Simulation summary

Ni atom at the [1$\bar{1}$00]-axis symmetric tilt grain boundary on the (11$\bar{2}$4) plane of hcp Ru, preferred interstitial site, areal solute density 1/0.65 nm⁻² by r2SCAN (remark: this method missed its lab check) => segregation energy from a substitutional site in bulk Ru (negative if bound) -0.12 eV
Pt segregant at the Ti-terminated Ru(0001)/TiN(111) coincidence interface, 1.01 nm² of interface per solute atom, surface cell ratio 16:13, relative rotation 13.9°, residual TiN strain 0.3% / 0.3% by r2SCAN (remark: not checked against measurements; an idealized interface, with no sites tried inside the TiN) => segregation energy from a substitutional site in bulk Ru (negative if bound) (most stable site) -0.69 eV